Relaxed structures from a DFT study of AlH(CH3) adsorbed on Al-terminated γ-TiAl(110) precovered with 19.0 Ti per nm²

They can include metastable forms and reference structures, such as a clean host or a free molecule. Learned potentials proposed many of the starting structures, and made any amorphous part.

A slab (Al49CH4Ti62), relaxed in rev-vdW-DF2 with the first 48 atoms held:
116
Lattice="12.1905 0 0 -4.0635 11.2331 0 0 0 27.5" pbc="T T F"
Al 0 1.404 6
Al 4.064 1.404 6
Al 8.127 1.404 6
Al 0 4.212 6
Al 4.064 4.212 6
Al 8.127 4.212 6
Al 0 7.021 6
Al 4.064 7.021 6
Al 8.127 7.021 6
Al 0 9.829 6
Al 4.064 9.829 6
Al 8.127 9.829 6
Ti 2.032 0 7.404
Ti 6.095 0 7.404
Ti 10.159 0 7.404
Ti 2.032 2.808 7.404
Ti 6.095 2.808 7.404
Ti 10.159 2.808 7.404
Ti -2.032 5.617 7.404
Ti 2.032 5.617 7.404
Ti 6.095 5.617 7.404
Ti -2.032 8.425 7.404
Ti 2.032 8.425 7.404
Ti 6.095 8.425 7.404
Al 0 1.404 8.808
Al 4.064 1.404 8.808
Al 8.127 1.404 8.808
Al 0 4.212 8.808
Al 4.064 4.212 8.808
Al 8.127 4.212 8.808
Al 0 7.021 8.808
Al 4.064 7.021 8.808
Al 8.127 7.021 8.808
Al 0 9.829 8.808
Al 4.064 9.829 8.808
Al 8.127 9.829 8.808
Ti 2.032 0 10.212
Ti 6.095 0 10.212
Ti 10.159 0 10.212
Ti 2.032 2.808 10.212
Ti 6.095 2.808 10.212
Ti 10.159 2.808 10.212
Ti -2.032 5.617 10.212
Ti 2.032 5.617 10.212
Ti 6.095 5.617 10.212
Ti -2.032 8.425 10.212
Ti 2.032 8.425 10.212
Ti 6.095 8.425 10.212
Al -0.003 1.413 11.607
Al 4.075 1.406 11.62
Al 8.116 1.401 11.613
Al 0.005 4.206 11.619
Al 4.065 4.213 11.625
Al 8.122 4.215 11.617
Al 0.003 7.018 11.605
Al 4.063 7.018 11.617
Al 8.127 7.014 11.606
Al 0.004 9.839 11.613
Al 4.061 9.823 11.616
Al 8.124 9.832 11.597
Ti -2.03 8.435 12.944
Ti 2.031 0.017 12.969
Ti 2.047 2.808 13.006
Ti 6.1 2.811 12.999
Ti 10.138 2.809 12.981
Ti -2.018 5.609 12.98
Ti 2.027 5.615 12.993
Ti 6.092 5.621 13.003
Ti 2.029 8.44 12.986
Ti 6.106 8.42 12.987
Ti 2.042 11.216 13.015
Ti 6.073 11.222 12.958
Al -0.03 1.452 14.409
Al -0.017 7.029 14.416
Al 8.168 6.989 14.415
Al 8.133 9.831 14.385
Al 4.092 1.409 14.468
Al 8.111 1.387 14.456
Al 0.001 4.191 14.465
Al 4.07 4.217 14.501
Al 8.129 4.227 14.465
Al 4.06 7.022 14.452
Al 4.093 9.793 14.547
Al -0.034 9.857 14.481
Ti 1.94 0.066 15.74
Ti 1.979 8.395 15.692
Ti -2.066 8.454 15.715
Ti 6.137 11.217 15.704
Ti 2.073 2.807 15.842
Ti 6.144 2.839 15.833
Ti 10.096 2.835 15.79
Ti -1.967 5.603 15.793
Ti 1.974 5.609 15.812
Ti 6.096 5.64 15.807
Ti 6.226 8.381 15.808
Ti 2.019 11.209 15.857
Ti 0.057 7.201 17.237
Ti 8.184 9.886 17.234
Ti 8.184 1.259 17.29
Ti -0.47 1.401 17.305
Ti 0.04 4.112 17.282
Ti 4.069 4.268 17.306
Ti 8.114 4.324 17.278
Ti 8.537 7.047 17.307
Ti 3.731 7.197 17.296
Ti 4.348 1.32 17.356
Ti -0.53 9.985 17.394
Ti 4.694 9.891 17.524
Ti 1.963 1.348 18.134
Ti 6.093 6.913 18.119
Al 2.015 9.499 18.08
H 3.505 0.227 18.759
C 8.627 0.212 19.23
H 9.203 1.169 19.347
H 5.239 10.677 19.67
H 7.756 0.282 19.903

A slab (Al49CH4Ti62), relaxed in rev-vdW-DF2 with the first 48 atoms held:
116
Lattice="12.1905 0 0 -4.0635 11.2331 0 0 0 27.5" pbc="T T F"
Al 0 1.404 6
Al 4.064 1.404 6
Al 8.127 1.404 6
Al 0 4.212 6
Al 4.064 4.212 6
Al 8.127 4.212 6
Al 0 7.021 6
Al 4.064 7.021 6
Al 8.127 7.021 6
Al 0 9.829 6
Al 4.064 9.829 6
Al 8.127 9.829 6
Ti 2.032 0 7.404
Ti 6.095 0 7.404
Ti 10.159 0 7.404
Ti 2.032 2.808 7.404
Ti 6.095 2.808 7.404
Ti 10.159 2.808 7.404
Ti -2.032 5.617 7.404
Ti 2.032 5.617 7.404
Ti 6.095 5.617 7.404
Ti -2.032 8.425 7.404
Ti 2.032 8.425 7.404
Ti 6.095 8.425 7.404
Al 0 1.404 8.808
Al 4.064 1.404 8.808
Al 8.127 1.404 8.808
Al 0 4.212 8.808
Al 4.064 4.212 8.808
Al 8.127 4.212 8.808
Al 0 7.021 8.808
Al 4.064 7.021 8.808
Al 8.127 7.021 8.808
Al 0 9.829 8.808
Al 4.064 9.829 8.808
Al 8.127 9.829 8.808
Ti 2.032 0 10.212
Ti 6.095 0 10.212
Ti 10.159 0 10.212
Ti 2.032 2.808 10.212
Ti 6.095 2.808 10.212
Ti 10.159 2.808 10.212
Ti -2.032 5.617 10.212
Ti 2.032 5.617 10.212
Ti 6.095 5.617 10.212
Ti -2.032 8.425 10.212
Ti 2.032 8.425 10.212
Ti 6.095 8.425 10.212
Al 0.006 1.407 11.629
Al 4.058 1.411 11.609
Al 8.124 1.395 11.609
Al -0.003 4.2 11.622
Al 4.067 4.219 11.616
Al 8.127 4.211 11.601
Al -0.003 7.017 11.605
Al 4.066 7.025 11.613
Al 8.131 7.031 11.605
Al -0.002 9.829 11.612
Al 4.06 9.826 11.622
Al 8.132 9.839 11.622
Ti 2.044 0.014 12.995
Ti 10.157 -0.001 13.006
Ti 2.043 2.832 13.024
Ti 6.091 2.819 12.954
Ti 10.15 2.796 12.997
Ti 2.023 5.599 12.975
Ti 6.118 5.636 12.98
Ti 10.155 5.601 12.961
Ti -2.022 8.436 12.975
Ti 2.021 8.415 12.987
Ti 6.101 8.435 12.997
Ti 2.012 11.217 12.978
Al 4.08 1.428 14.434
Al 8.075 1.361 14.413
Al 8.109 4.215 14.407
Al -0.024 7.005 14.419
Al 4.069 7.037 14.447
Al 8.162 7.062 14.418
Al -0.007 9.829 14.443
Al 0.019 1.419 14.483
Al 4.126 4.249 14.477
Al 4.029 9.817 14.489
Al 8.167 9.858 14.49
Al -0.047 4.172 14.571
Ti 6.134 2.824 15.738
Ti 2.044 5.644 15.66
Ti 10.089 5.59 15.726
Ti 2.11 0.049 15.831
Ti 10.009 2.734 15.802
Ti 6.197 5.689 15.828
Ti 1.957 8.399 15.821
Ti -1.965 8.453 15.798
Ti 6.108 8.456 15.759
Ti 1.956 11.204 15.795
Ti 6.084 11.225 15.788
Ti 2.131 2.857 15.85
Ti 4.1 1.504 17.241
Ti 0.043 6.805 17.216
Ti 7.714 1.357 17.323
Ti 0.302 1.576 17.34
Ti 8.093 4.209 17.279
Ti 3.706 6.843 17.333
Ti 8.55 7.056 17.323
Ti -0.003 9.814 17.273
Ti 4.243 9.761 17.32
Ti 7.95 9.846 17.319
Ti 4.535 4.289 17.417
Ti -0.702 4.181 17.485
Al 1.913 4.381 18.038
Ti 10.125 1.243 18.122
Ti 6.164 7.324 18.095
H 0.321 5.353 18.637
C 3.385 5.282 19.348
H 3.566 6.393 19.464
H 4.294 4.777 19.744
H 2.634 5.1 20.145

A slab (Al49CH4Ti62), relaxed in rev-vdW-DF2 with the first 48 atoms held:
116
Lattice="12.1905 0 0 -4.0635 11.2331 0 0 0 27.5" pbc="T T F"
Al 0 1.404 6
Al 4.064 1.404 6
Al 8.127 1.404 6
Al 0 4.212 6
Al 4.064 4.212 6
Al 8.127 4.212 6
Al 0 7.021 6
Al 4.064 7.021 6
Al 8.127 7.021 6
Al 0 9.829 6
Al 4.064 9.829 6
Al 8.127 9.829 6
Ti 2.032 0 7.404
Ti 6.095 0 7.404
Ti 10.159 0 7.404
Ti 2.032 2.808 7.404
Ti 6.095 2.808 7.404
Ti 10.159 2.808 7.404
Ti -2.032 5.617 7.404
Ti 2.032 5.617 7.404
Ti 6.095 5.617 7.404
Ti -2.032 8.425 7.404
Ti 2.032 8.425 7.404
Ti 6.095 8.425 7.404
Al 0 1.404 8.808
Al 4.064 1.404 8.808
Al 8.127 1.404 8.808
Al 0 4.212 8.808
Al 4.064 4.212 8.808
Al 8.127 4.212 8.808
Al 0 7.021 8.808
Al 4.064 7.021 8.808
Al 8.127 7.021 8.808
Al 0 9.829 8.808
Al 4.064 9.829 8.808
Al 8.127 9.829 8.808
Ti 2.032 0 10.212
Ti 6.095 0 10.212
Ti 10.159 0 10.212
Ti 2.032 2.808 10.212
Ti 6.095 2.808 10.212
Ti 10.159 2.808 10.212
Ti -2.032 5.617 10.212
Ti 2.032 5.617 10.212
Ti 6.095 5.617 10.212
Ti -2.032 8.425 10.212
Ti 2.032 8.425 10.212
Ti 6.095 8.425 10.212
Al 0.001 1.418 11.605
Al 4.066 1.411 11.61
Al 8.119 1.402 11.609
Al 0.01 4.217 11.625
Al 4.058 4.22 11.626
Al 8.123 4.208 11.613
Al 0.012 7.018 11.622
Al 4.053 7.021 11.63
Al 8.13 7.009 11.596
Al 0.003 9.825 11.616
Al 4.055 9.819 11.618
Al 8.132 9.835 11.59
Ti -2.031 8.429 12.947
Ti 2.028 0.024 12.966
Ti 10.156 0.001 12.951
Ti 2.038 2.828 13.001
Ti 6.09 2.805 12.988
Ti 10.152 2.807 12.984
Ti -2.021 5.596 12.976
Ti 2.038 5.632 13.043
Ti 6.085 5.608 12.985
Ti 2.026 8.425 13.04
Ti 6.109 8.424 12.957
Ti 2.026 11.212 12.985
Al 4.066 1.421 14.428
Al 8.115 1.369 14.441
Al -0.017 1.451 14.424
Al 8.127 4.178 14.433
Al 8.159 6.971 14.371
Al 8.152 9.867 14.37
Al -0.001 4.228 14.51
Al 4.073 4.241 14.526
Al -0.037 7.013 14.462
Al 4.089 7.039 14.535
Al -0.053 9.836 14.474
Al 4.081 9.805 14.507
Ti -2.117 8.443 15.719
Ti 6.277 8.387 15.694
Ti 6.142 11.217 15.709
Ti 1.973 0.083 15.79
Ti 6.139 2.771 15.812
Ti 10.091 2.8 15.803
Ti 2.055 2.852 15.799
Ti 6.187 5.568 15.782
Ti 10.108 5.569 15.789
Ti 1.966 11.19 15.764
Ti 1.926 8.43 15.92
Ti 1.998 5.696 15.958
Ti 8.174 7.005 17.207
Ti 8.153 9.908 17.228
Ti 8.084 1.127 17.268
Ti 4.385 1.303 17.298
Ti -0.433 1.41 17.329
Ti 0.131 4.139 17.333
Ti 3.944 4.183 17.347
Ti 8.131 4.167 17.272
Ti -0.352 7.022 17.289
Ti 4.611 9.705 17.315
Ti -0.462 9.844 17.325
Ti 4.645 6.975 17.351
Ti 2.011 1.574 18.119
Al 2.082 10.234 18.248
Ti 2.182 7.417 18.283
H 3.849 10.928 18.66
C 2.149 8.949 19.952
H 3.071 8.338 20.135
H 1.239 8.34 20.169
H 2.171 9.727 20.73

A slab (Al49CH4Ti62), relaxed in rev-vdW-DF2 with the first 48 atoms held:
116
Lattice="12.1905 0 0 -4.0635 11.2331 0 0 0 27.5" pbc="T T F"
Al 0 1.404 6
Al 4.064 1.404 6
Al 8.127 1.404 6
Al 0 4.212 6
Al 4.064 4.212 6
Al 8.127 4.212 6
Al 0 7.021 6
Al 4.064 7.021 6
Al 8.127 7.021 6
Al 0 9.829 6
Al 4.064 9.829 6
Al 8.127 9.829 6
Ti 2.032 0 7.404
Ti 6.095 0 7.404
Ti 10.159 0 7.404
Ti 2.032 2.808 7.404
Ti 6.095 2.808 7.404
Ti 10.159 2.808 7.404
Ti -2.032 5.617 7.404
Ti 2.032 5.617 7.404
Ti 6.095 5.617 7.404
Ti -2.032 8.425 7.404
Ti 2.032 8.425 7.404
Ti 6.095 8.425 7.404
Al 0 1.404 8.808
Al 4.064 1.404 8.808
Al 8.127 1.404 8.808
Al 0 4.212 8.808
Al 4.064 4.212 8.808
Al 8.127 4.212 8.808
Al 0 7.021 8.808
Al 4.064 7.021 8.808
Al 8.127 7.021 8.808
Al 0 9.829 8.808
Al 4.064 9.829 8.808
Al 8.127 9.829 8.808
Ti 2.032 0 10.212
Ti 6.095 0 10.212
Ti 10.159 0 10.212
Ti 2.032 2.808 10.212
Ti 6.095 2.808 10.212
Ti 10.159 2.808 10.212
Ti -2.032 5.617 10.212
Ti 2.032 5.617 10.212
Ti 6.095 5.617 10.212
Ti -2.032 8.425 10.212
Ti 2.032 8.425 10.212
Ti 6.095 8.425 10.212
Al -0.005 1.398 11.625
Al 4.067 1.41 11.61
Al 8.132 1.398 11.605
Al -0.006 4.204 11.617
Al 4.067 4.215 11.62
Al 8.13 4.216 11.609
Al -0.006 7.014 11.604
Al 4.066 7.019 11.614
Al 8.127 7.031 11.613
Al 0 9.831 11.605
Al 4.064 9.819 11.615
Al 8.128 9.838 11.627
Ti 2.041 0.007 13.003
Ti 2.035 2.804 12.996
Ti 6.113 2.827 12.974
Ti 10.147 2.798 12.983
Ti 2.026 5.602 12.99
Ti 6.107 5.627 12.987
Ti 10.148 5.613 12.975
Ti -2.036 8.444 12.976
Ti 2.014 8.405 12.974
Ti 6.103 8.442 13.004
Ti 2.037 11.225 12.955
Ti 6.083 11.208 13.015
Al 4.128 1.444 14.424
Al 8.112 1.397 14.418
Al 8.14 4.223 14.434
Al -0.027 6.984 14.403
Al 4.056 6.997 14.437
Al 8.14 7.058 14.446
Al 0.039 9.833 14.417
Al -0.025 1.381 14.458
Al -0.044 4.186 14.471
Al 4.092 4.222 14.49
Al 4.002 9.792 14.453
Al 8.165 9.859 14.636
Ti -1.931 8.45 15.739
Ti 2.189 0.071 15.804
Ti 2.017 2.808 15.761
Ti 6.182 2.845 15.791
Ti 10.094 2.778 15.812
Ti 1.989 5.579 15.755
Ti 6.178 5.642 15.806
Ti 10.101 5.605 15.792
Ti 1.948 8.332 15.824
Ti 6 8.425 15.771
Ti 2.034 11.217 15.76
Ti 5.953 11.193 15.825
Ti 8.12 1.365 17.224
Ti 8.102 7.247 17.238
Ti -0.276 1.215 17.302
Ti 4.495 1.457 17.325
Ti 0.183 4.177 17.318
Ti 3.81 4.223 17.32
Ti 8.152 4.234 17.261
Ti -0.377 6.992 17.317
Ti 4.414 7.003 17.305
Ti 0.068 9.839 17.28
Ti 3.763 9.706 17.366
Ti -3.288 9.852 17.515
Ti 2.071 1.6 18.108
Ti 2.008 6.743 18.111
Al 6.314 9.877 18.158
H 7.824 8.723 18.64
H 3.785 9.704 19.561
C 4.902 9.713 19.665
H 5.123 8.809 20.259
H 5.095 10.584 20.314

A slab (Al49CH4Ti62), relaxed in rev-vdW-DF2 with the first 48 atoms held:
116
Lattice="12.1905 0 0 -4.0635 11.2331 0 0 0 27.5" pbc="T T F"
Al 0 1.404 6
Al 4.064 1.404 6
Al 8.127 1.404 6
Al 0 4.212 6
Al 4.064 4.212 6
Al 8.127 4.212 6
Al 0 7.021 6
Al 4.064 7.021 6
Al 8.127 7.021 6
Al 0 9.829 6
Al 4.064 9.829 6
Al 8.127 9.829 6
Ti 2.032 0 7.404
Ti 6.095 0 7.404
Ti 10.159 0 7.404
Ti 2.032 2.808 7.404
Ti 6.095 2.808 7.404
Ti 10.159 2.808 7.404
Ti -2.032 5.617 7.404
Ti 2.032 5.617 7.404
Ti 6.095 5.617 7.404
Ti -2.032 8.425 7.404
Ti 2.032 8.425 7.404
Ti 6.095 8.425 7.404
Al 0 1.404 8.808
Al 4.064 1.404 8.808
Al 8.127 1.404 8.808
Al 0 4.212 8.808
Al 4.064 4.212 8.808
Al 8.127 4.212 8.808
Al 0 7.021 8.808
Al 4.064 7.021 8.808
Al 8.127 7.021 8.808
Al 0 9.829 8.808
Al 4.064 9.829 8.808
Al 8.127 9.829 8.808
Ti 2.032 0 10.212
Ti 6.095 0 10.212
Ti 10.159 0 10.212
Ti 2.032 2.808 10.212
Ti 6.095 2.808 10.212
Ti 10.159 2.808 10.212
Ti -2.032 5.617 10.212
Ti 2.032 5.617 10.212
Ti 6.095 5.617 10.212
Ti -2.032 8.425 10.212
Ti 2.032 8.425 10.212
Ti 6.095 8.425 10.212
Al -0.004 1.394 11.6
Al 4.07 1.415 11.613
Al 8.125 1.383 11.608
Al 0.011 4.217 11.589
Al 4.068 4.236 11.645
Al 8.117 4.223 11.601
Al 0.012 7.028 11.594
Al 4.073 7.014 11.633
Al 8.107 7.021 11.613
Al 0.01 9.835 11.611
Al 4.066 9.8 11.639
Al 8.113 9.826 11.614
Ti 10.154 2.782 12.932
Ti 10.157 5.609 12.918
Ti -2.043 8.454 12.942
Ti 2.029 0.029 12.977
Ti 2.01 2.826 12.972
Ti 6.124 2.83 12.965
Ti 2.05 5.636 13.025
Ti 2.044 8.407 13.026
Ti 2.042 11.223 12.993
Ti 6.086 11.194 13.001
Ti 6.093 5.626 13.084
Ti 6.096 8.389 13.057
Al -0.034 4.161 14.348
Al -0.078 7.067 14.323
Al -0.026 1.37 14.415
Al 4.072 1.449 14.399
Al 8.136 1.357 14.434
Al 8.207 4.176 14.422
Al 8.214 7.006 14.401
Al -0.035 9.915 14.415
Al 4.054 4.253 14.537
Al 4.059 9.748 14.504
Al 8.155 9.874 14.451
Al 4.067 6.976 15.359
Ti 6.121 2.796 15.68
Ti 10.185 2.753 15.713
Ti -1.946 5.605 15.662
Ti -2.018 8.522 15.737
Ti 6.101 -0.001 15.814
Ti 2.067 0.104 15.81
Ti 1.946 2.832 15.795
Ti 1.679 5.643 15.795
Ti 1.736 8.458 15.793
Ti 6.063 11.157 15.845
Ti 6.401 8.366 15.881
Ti 6.438 5.558 15.982
Ti 4.353 1.627 17.239
Ti -0.31 7.04 17.249
Ti 4.058 9.443 17.226
Ti -0.372 1.419 17.317
Ti 8.053 1.612 17.257
Ti -0.025 4.161 17.254
Ti 3.761 4.559 17.308
Ti 8.454 6.974 17.273
Ti -0.068 9.941 17.298
Ti 8.287 9.919 17.297
Ti 8.823 4.189 17.445
Ti 5.321 6.884 17.906
Ti 2.595 7.123 17.88
Ti 2.039 1.466 18.131
Al 6.207 3.814 18.127
H 3.843 5.875 18.725
C 7.978 3.016 19.301
H 8.21 1.923 19.426
H 8.916 3.551 19.601
H 7.298 3.203 20.155

A slab (Al48Ti62), relaxed in rev-vdW-DF2 with the first 48 atoms held:
110
Lattice="12.1905 0 0 -4.0635 11.2331 0 0 0 27.5" pbc="T T F"
Al 0 1.404 6
Al 4.064 1.404 6
Al 8.127 1.404 6
Al 0 4.212 6
Al 4.064 4.212 6
Al 8.127 4.212 6
Al 0 7.021 6
Al 4.064 7.021 6
Al 8.127 7.021 6
Al 0 9.829 6
Al 4.064 9.829 6
Al 8.127 9.829 6
Ti 2.032 0 7.404
Ti 6.095 0 7.404
Ti 10.159 0 7.404
Ti 2.032 2.808 7.404
Ti 6.095 2.808 7.404
Ti 10.159 2.808 7.404
Ti -2.032 5.617 7.404
Ti 2.032 5.617 7.404
Ti 6.095 5.617 7.404
Ti -2.032 8.425 7.404
Ti 2.032 8.425 7.404
Ti 6.095 8.425 7.404
Al 0 1.404 8.808
Al 4.064 1.404 8.808
Al 8.127 1.404 8.808
Al 0 4.212 8.808
Al 4.064 4.212 8.808
Al 8.127 4.212 8.808
Al 0 7.021 8.808
Al 4.064 7.021 8.808
Al 8.127 7.021 8.808
Al 0 9.829 8.808
Al 4.064 9.829 8.808
Al 8.127 9.829 8.808
Ti 2.032 0 10.212
Ti 6.095 0 10.212
Ti 10.159 0 10.212
Ti 2.032 2.808 10.212
Ti 6.095 2.808 10.212
Ti 10.159 2.808 10.212
Ti -2.032 5.617 10.212
Ti 2.032 5.617 10.212
Ti 6.095 5.617 10.212
Ti -2.032 8.425 10.212
Ti 2.032 8.425 10.212
Ti 6.095 8.425 10.212
Al 0 1.407 11.615
Al 4.066 1.409 11.604
Al 8.124 1.406 11.613
Al -0.004 4.204 11.617
Al 4.068 4.221 11.616
Al 8.126 4.212 11.621
Al -0.003 7.015 11.604
Al 4.064 7.018 11.615
Al 8.129 7.018 11.613
Al 0 9.829 11.604
Al 4.062 9.827 11.613
Al 8.128 9.831 11.613
Ti 2.038 -0.001 12.972
Ti 10.155 0 12.988
Ti 2.045 2.817 12.982
Ti 6.093 2.824 12.981
Ti 10.148 2.798 13.007
Ti 2.022 5.609 12.982
Ti 6.105 5.626 13.006
Ti 10.161 5.601 12.98
Ti -2.029 8.43 12.969
Ti 2.025 8.426 12.973
Ti 6.099 8.425 12.988
Ti 2.027 11.227 12.97
Al 0.028 1.408 14.449
Al 4.072 1.417 14.418
Al 8.089 1.407 14.448
Al -0.011 7.007 14.417
Al 4.035 7.019 14.45
Al 8.164 7.017 14.445
Al -0.002 9.829 14.414
Al -0.006 4.177 14.471
Al 4.068 4.247 14.47
Al 8.125 4.212 14.499
Al 4.035 9.826 14.474
Al 8.155 9.832 14.473
Ti 6.106 8.43 15.74
Ti 6.089 11.228 15.74
Ti 2.083 2.823 15.795
Ti 6.059 2.856 15.796
Ti -1.999 5.567 15.796
Ti 1.982 5.604 15.795
Ti -1.963 8.427 15.78
Ti 1.954 8.429 15.774
Ti -1.959 11.229 15.776
Ti 1.961 11.228 15.781
Ti 10.14 2.752 15.866
Ti 6.116 5.674 15.866
Ti 4.07 1.416 17.21
Ti -0.011 7.008 17.208
Ti -0.004 9.828 17.245
Ti 0.376 1.364 17.303
Ti 7.75 1.366 17.313
Ti -0.079 4.122 17.284
Ti 8.128 4.211 17.314
Ti 4.139 4.307 17.284
Ti 3.68 7.067 17.305
Ti 8.496 7.054 17.31
Ti 4.364 9.822 17.33
Ti 7.823 9.835 17.334
Ti 10.151 1.115 18.12
Ti 6.101 7.314 18.124
